DFT results

crystal & case & theory & remark & result \\
\hline
a 5-atom Rh cluster on α-cristobalite SiO2(101) with 2.4 OSiMe3 and 2.4 OH per nm² & lowest form found, unreacted with the surface & DFT (PBEsol) & the same calculation in r2SCAN+rVV10 missed its lab check; an atom lies within the surface; may include a change of the surface itself; rests on an intact structure that is metastable against reacting with the surface & cluster binding energy per atom vs. separated adatoms on the surface (positive = bound) 1.35 eV; single-atom removal energy, referenced to an isolated adatom on the surface 1.87 eV \\
a 4-atom Al cluster on Mo(110) & lowest form found, unreacted with the surface & RPBE & the same calculation in r2SCAN+rVV10 missed its lab check & cluster binding energy per atom vs. separated adatoms on the surface (positive = bound) 0.28 eV; single-atom removal energy, referenced to an isolated adatom on the surface 0.47 eV; energy per atom relative to the bulk metal -0.66 eV; per-atom atomization energy of the supported cluster, to free atoms and the bare surface 3.82 eV; dissociation energy into adsorbed 2-atom and 2-atom clusters 0.48 eV \\
a 4-atom Ni cluster on monolayer MoSe2 & lowest form found, unreacted with the surface & DFT (PBEsol) & the same calculation in r2SCAN+rVV10 missed its lab check; rests on an intact structure that is metastable against reacting with the surface & cluster binding energy per atom vs. separated adatoms on the surface (positive = bound) 0.06 eV; single-atom removal energy, referenced to an isolated adatom on the surface 0.12 eV; energy per atom relative to the bulk metal 1.80 eV; per-atom atomization energy of the supported cluster, to free atoms and the bare surface 3.66 eV; dissociation energy into adsorbed 2-atom and 2-atom clusters 0.39 eV \\
cluster of 4 Mo atoms on the bare (0001) surface of α-Al$_{2}$O$_{3}$ & most stable configuration found, no reaction with the surface & HSE06+D3(BJ)//r2SCAN+rVV10 & the same calculation in r2SCAN+rVV10 missed its lab check; the program warned about an electronic state; the flat form isn't level & cluster binding energy per atom vs. separated adatoms on the surface (positive = bound) 1.91 eV; per-atom atomization energy of the supported cluster, to free atoms and the bare surface 3.25 eV; dissociation energy into adsorbed 2-atom and 2-atom clusters 2.59 eV \\
Ag6 cluster adsorbed on Si(111) with 1 ML H (H to top Si atom ratio of 1:1) & most stable configuration found, no reaction with the surface & DFT (PBEsol) & the same calculation in r2SCAN+rVV10 missed its lab check; a larger cell may hold a lower, longer shape; rests on an intact structure that is metastable against reacting with the surface & cluster binding energy per atom vs. separated adatoms on the surface (positive = bound) 0.96 eV; single-atom removal energy, referenced to an isolated adatom on the surface 1.60 eV; energy per atom relative to the bulk metal 1.20 eV; per-atom atomization energy of the supported cluster, to free atoms and the bare surface 1.89 eV; dissociation energy into adsorbed 4-atom and 2-atom clusters 1.86 eV; dissociation energy into adsorbed 3-atom and 3-atom clusters 1.86 eV \\
3-atom iridium nucleus on clean TiN(111) (Ti-terminated) & most stable configuration found, no reaction with the surface & DFT (PBEsol) & the same calculation in r2SCAN+rVV10 missed its lab check; includes a change of the slab's own moment; the program warned about an electronic state; the slab's magnetism may be an artefact & cluster binding energy per atom vs. separated adatoms on the surface (positive = bound) 0.04 eV; single-atom removal energy, referenced to an isolated adatom on the surface 0.18 eV \\
Cu cluster with 2 atoms on θ-TaN(0001), the next N sites being fully occupied by NH & most stable configuration found, no reaction with the surface & RPBE & the same calculation in r2SCAN+rVV10 missed its lab check; an idealized termination & cluster binding energy per atom vs. separated adatoms on the surface (positive = bound) 0.40 eV; single-atom removal energy, referenced to an isolated adatom on the surface 0.81 eV; energy per atom relative to the bulk metal 1.81 eV; per-atom atomization energy of the supported cluster, to free atoms and the bare surface 1.23 eV \\
3-atom Rh cluster on bare bixbyite In2O3(111) & lowest energy found, reactions with the surface allowed & rev-vdW-DF2 & the same calculation in r2SCAN+rVV10 missed its lab check; it reacts with the surface, and a lower structure may well be missing & cluster binding energy per atom vs. separated adatoms on the surface (positive = bound) 0.92 eV; energy per atom relative to the bulk metal 1.94 eV; per-atom atomization energy of the supported cluster, to free atoms and the bare surface 4.17 eV \\
a 5-atom Ru cluster on Ta(110) & lowest form found, unreacted with the surface & r2SCAN+rVV10 & this method missed its lab check & cluster binding energy per atom vs. separated adatoms on the surface (positive = bound) -0.13 eV; single-atom removal energy, referenced to an isolated adatom on the surface -0.16 eV; energy per atom relative to the bulk metal -0.11 eV; per-atom atomization energy of the supported cluster, to free atoms and the bare surface 6.78 eV; dissociation energy into adsorbed 3-atom and 2-atom clusters 0.03 eV \\
2-atom magnesium cluster on the (111) surface of copper & most stable configuration found, no reaction with the surface & r2SCAN+rVV10 & this method missed its lab check & cluster binding energy per atom vs. separated adatoms on the surface (positive = bound) -0.09 eV; single-atom removal energy, referenced to an isolated adatom on the surface -0.17 eV; energy per atom relative to the bulk metal -0.15 eV; per-atom atomization energy of the supported cluster, to free atoms and the bare surface 1.97 eV \\
Cu_4 cluster on 1L-WSe$_{2}$ & most stable configuration found, no reaction with the surface & DFT (PBEsol) & the same calculation in r2SCAN+rVV10 missed its lab check & cluster binding energy per atom vs. separated adatoms on the surface (positive = bound) 0.87 eV; single-atom removal energy, referenced to an isolated adatom on the surface 1.36 eV; energy per atom relative to the bulk metal 1.83 eV; per-atom atomization energy of the supported cluster, to free atoms and the bare surface 2.25 eV; dissociation energy into adsorbed 2-atom and 2-atom clusters 1.35 eV \\
a 3-atom Ag cluster on bare WC(0001), ending in W & lowest form found, unreacted with the surface & RPBE & the same calculation in r2SCAN+rVV10 missed its lab check & cluster binding energy per atom vs. separated adatoms on the surface (positive = bound) -0.03 eV; single-atom removal energy, referenced to an isolated adatom on the surface 0.04 eV; energy per atom relative to the bulk metal -0.13 eV; per-atom atomization energy of the supported cluster, to free atoms and the bare surface 2.14 eV \\
clean AlN(10$\bar{1}$0) surface with an adsorbed Ti_3 cluster & most stable configuration found, no reaction with the surface & DFT (PBEsol) & the same calculation in r2SCAN+rVV10 missed its lab check; its magnetic state differs between methods; the flat form isn't level & cluster binding energy per atom vs. separated adatoms on the surface (positive = bound) 0.48 eV; energy per atom relative to the bulk metal 0.99 eV; per-atom atomization energy of the supported cluster, to free atoms and the bare surface 4.84 eV \\
a 2-atom W cluster on Ag(111) & lowest form found, unreacted with the surface & DFT (PBEsol) & the same calculation in r2SCAN+rVV10 missed its lab check & cluster binding energy per atom vs. separated adatoms on the surface (positive = bound) 2.12 eV; single-atom removal energy, referenced to an isolated adatom on the surface 4.25 eV; energy per atom relative to the bulk metal 4.27 eV; per-atom atomization energy of the supported cluster, to free atoms and the bare surface 4.87 eV \\
3-atom Ag cluster on Ru(0001), with a full layer of H in fcc hollows & most stable configuration found, no reaction with the surface & DFT (PBEsol) & the same calculation in r2SCAN+rVV10 missed its lab check & cluster binding energy per atom vs. separated adatoms on the surface (positive = bound) 0.32 eV; single-atom removal energy, referenced to an isolated adatom on the surface 0.70 eV; energy per atom relative to the bulk metal 0.80 eV; per-atom atomization energy of the supported cluster, to free atoms and the bare surface 2.29 eV \\
a 2-atom Co cluster on bare RuO2(110) & lowest form found, unreacted with the surface & RPBE & the same calculation in r2SCAN+rVV10 missed its lab check; rests on an intact structure that is metastable against reacting with the surface; the slab's magnetism may be an artefact & cluster binding energy per atom vs. separated adatoms on the surface (positive = bound) 0.01 eV; single-atom removal energy, referenced to an isolated adatom on the surface 0.02 eV; energy per atom relative to the bulk metal 1.38 eV; per-atom atomization energy of the supported cluster, to free atoms and the bare surface 2.97 eV \\
a 5-atom W cluster on monolayer 1T-PtSe2 & lowest form found, unreacted with the surface & r2SCAN+rVV10 & this method missed its lab check; includes a reaction with the surface; rests on an intact structure that is metastable against reacting with the surface & cluster binding energy per atom vs. separated adatoms on the surface (positive = bound) -1.60 eV; single-atom removal energy, referenced to an isolated adatom on the surface -0.49 eV \\
clean TaC(100) surface with an adsorbed Ag_2 cluster & most stable configuration found, no reaction with the surface & r2SCAN+rVV10 & this method missed its lab check & cluster binding energy per atom vs. separated adatoms on the surface (positive = bound) 0.26 eV; single-atom removal energy, referenced to an isolated adatom on the surface 0.53 eV; energy per atom relative to the bulk metal 1.09 eV; per-atom atomization energy of the supported cluster, to free atoms and the bare surface 2.08 eV \\
clean TiC(100) surface with an adsorbed Ti_4 cluster & most stable configuration found, no reaction with the surface & RPBE & the same calculation in r2SCAN+rVV10 missed its lab check; rests on an intact structure that is metastable against reacting with the surface & cluster binding energy per atom vs. separated adatoms on the surface (positive = bound) 0.49 eV; energy per atom relative to the bulk metal 0.76 eV; per-atom atomization energy of the supported cluster, to free atoms and the bare surface 4.05 eV; dissociation energy into adsorbed 2-atom and 2-atom clusters 0.92 eV \\
palladium cluster (n = 4) on a graphene support & most stable configuration found, no reaction with the surface & r2SCAN+rVV10 & this method missed its lab check & cluster binding energy per atom vs. separated adatoms on the surface (positive = bound) 0.80 eV; single-atom removal energy, referenced to an isolated adatom on the surface 1.72 eV; per-atom atomization energy of the supported cluster, to free atoms and the bare surface 2.31 eV; dissociation energy into adsorbed 2-atom and 2-atom clusters 1.98 eV \\
4-atom indium cluster on the (0001) surface of cobalt & most stable configuration found, no reaction with the surface & r2SCAN+rVV10 & this method missed its lab check & cluster binding energy per atom vs. separated adatoms on the surface (positive = bound) 0.08 eV; single-atom removal energy, referenced to an isolated adatom on the surface 0.17 eV; per-atom atomization energy of the supported cluster, to free atoms and the bare surface 3.28 eV; dissociation energy into adsorbed 2-atom and 2-atom clusters 0.24 eV \\
clean ZrN(100) surface with an adsorbed Rh_5 cluster & most stable configuration found, no reaction with the surface & DFT (PBEsol) & the same calculation in r2SCAN+rVV10 missed its lab check & cluster binding energy per atom vs. separated adatoms on the surface (positive = bound) 0.62 eV; single-atom removal energy, referenced to an isolated adatom on the surface 1.31 eV; energy per atom relative to the bulk metal 0.82 eV; per-atom atomization energy of the supported cluster, to free atoms and the bare surface 5.86 eV; dissociation energy into adsorbed 3-atom and 2-atom clusters 1.26 eV \\
a 2-atom Mo cluster on bare monoclinic HfO2(-111) & lowest form found, unreacted with the surface & DFT (PBEsol) & the same calculation in r2SCAN+rVV10 missed its lab check; rests on an intact structure that is metastable against reacting with the surface & cluster binding energy per atom vs. separated adatoms on the surface (positive = bound) 2.32 eV; single-atom removal energy, referenced to an isolated adatom on the surface 4.64 eV \\
adsorbed Rh2 cluster on Si$_{0.5}$Ge$_{0.5}$(100)-(2×1) with the dangling bond of each surface dimer atom saturated by one H & lowest energy found, reactions with the surface allowed & r2SCAN+rVV10 & this method missed its lab check; an atom lies within the surface; it reacts with the surface, and a lower structure may well be missing & cluster binding energy per atom vs. separated adatoms on the surface (positive = bound) 0.07 eV; energy per atom relative to the bulk metal 1.02 eV; per-atom atomization energy of the supported cluster, to free atoms and the bare surface 4.77 eV \\
a 2-atom W cluster on Pt(111) & lowest form found, unreacted with the surface & r2SCAN+rVV10 & this method missed its lab check; the program warned about an electronic state & cluster binding energy per atom vs. separated adatoms on the surface (positive = bound) -0.12 eV; single-atom removal energy, referenced to an isolated adatom on the surface -0.25 eV; energy per atom relative to the bulk metal 2.11 eV; per-atom atomization energy of the supported cluster, to free atoms and the bare surface 6.25 eV \\
3-atom Cu cluster on β-Si3N4(0001) with 6.0 Si-H and 6.0 NH per nm² & most stable configuration found, no reaction with the surface & rev-vdW-DF2 & the same calculation in r2SCAN+rVV10 missed its lab check; rests on an intact structure that is metastable against reacting with the surface & cluster binding energy per atom vs. separated adatoms on the surface (positive = bound) 1.11 eV; single-atom removal energy, referenced to an isolated adatom on the surface 1.05 eV; energy per atom relative to the bulk metal 1.89 eV; per-atom atomization energy of the supported cluster, to free atoms and the bare surface 1.71 eV \\
Co_n cluster (n = 3) on a 4H-SiC(0001) slab with all top Si atoms singly H-terminated & lowest energy found, reactions with the surface allowed & r2SCAN+rVV10 & this method missed its lab check; it reacts with the surface, and a lower structure may well be missing & cluster binding energy per atom vs. separated adatoms on the surface (positive = bound) 0.62 eV; per-atom atomization energy of the supported cluster, to free atoms and the bare surface 2.99 eV \\
Ir_4 on clean β-Mo$_{2}$N(001) & most stable configuration found, no reaction with the surface & r2SCAN+rVV10 & this method missed its lab check; rests on an intact structure that is metastable against reacting with the surface; the slab's magnetism may be an artefact & cluster binding energy per atom vs. separated adatoms on the surface (positive = bound) 0.13 eV; single-atom removal energy, referenced to an isolated adatom on the surface 0.46 eV; energy per atom relative to the bulk metal 1.04 eV; per-atom atomization energy of the supported cluster, to free atoms and the bare surface 6.54 eV; dissociation energy into adsorbed 2-atom and 2-atom clusters 1.90 eV \\
a 6-atom Co cluster on Al(111) & lowest form found, unreacted with the surface & RPBE & the same calculation in r2SCAN+rVV10 missed its lab check; a larger cell may hold a lower, longer shape; rests on an intact structure that is metastable against reacting with the surface & cluster binding energy per atom vs. separated adatoms on the surface (positive = bound) 0.57 eV; single-atom removal energy, referenced to an isolated adatom on the surface 0.95 eV; energy per atom relative to the bulk metal 0.65 eV; per-atom atomization energy of the supported cluster, to free atoms and the bare surface 3.70 eV; dissociation energy into adsorbed 4-atom and 2-atom clusters 1.21 eV; dissociation energy into adsorbed 3-atom and 3-atom clusters 0.85 eV \\
a 2-atom Pt cluster on bare GaN(10-10) & lowest form found, unreacted with the surface & HSE06+D3(BJ)//r2SCAN+rVV10 & the same calculation in r2SCAN+rVV10 missed its lab check & cluster binding energy per atom vs. separated adatoms on the surface (positive = bound) 0.22 eV; single-atom removal energy, referenced to an isolated adatom on the surface 0.45 eV; per-atom atomization energy of the supported cluster, to free atoms and the bare surface 4.04 eV \\